Computed values

YTaAs [I4/mmm], +2.25% biaxial strain in the (001) plane | PET-OMAD-S (machine-learned potential) | total energy per atom referenced to zero strain: 14.02 meV atom⁻¹ | mean in-plane stress σ_∥ (positive = tensile): 4.938 GPa
cadmium telluride (CdTe), biaxially strained by +1% in the (110) plane | DFT (PBEsol) | total energy per atom referenced to zero strain: 1.406 meV atom⁻¹ | mean in-plane stress σ_∥ (positive = tensile): 0.659 GPa
CaCu₄As₂ [No. 166], +6.75% shear, axes [0001] and [11̄00] | PET-OMAD-S (machine-learned potential) | total energy per atom referenced to zero strain: 4.514 meV atom⁻¹ | σ_shear: 1.454 GPa
silicon carbide (SiC) [No. 136], biaxially strained by +1.6% in the (001) plane | r2SCAN meta-GGA | total energy per atom referenced to zero strain: 8.212 meV atom⁻¹ | mean in-plane stress σ_∥ (positive = tensile): 7.587 GPa
AlBAs₂ [No. 115], -0.8% uniaxial strain parallel to [001] | DFT-LDA | total energy per atom referenced to zero strain: 0.585 meV atom⁻¹ | σ (uniaxial, tension positive): -1.254 GPa
B2 cobalt monosilicide, +6.75% shear, axes [001] and [110] | PET-OMat-S (machine-learned potential) | total energy per atom referenced to zero strain: 12.75 meV atom⁻¹ | σ_shear: 5.781 GPa
anatase titania, biaxially strained by +2% in the (100) plane, cell otherwise fixed | PET-MAD-S 1.6 (machine-learned potential) | total energy per atom referenced to zero strain: 10.48 meV atom⁻¹ | mean in-plane stress σ_∥ (positive = tensile): 7.107 GPa
stibnite antimony sulfide, +2% uniaxial strain parallel to [001] | rVV10 | total energy per atom referenced to zero strain: 1.100 meV atom⁻¹ | σ (uniaxial, tension positive): 0.673 GPa